DFT-PBE gives SmNi6Sn6 (P6/mmm, #191) an E_f of -0.28 eV atom⁻¹.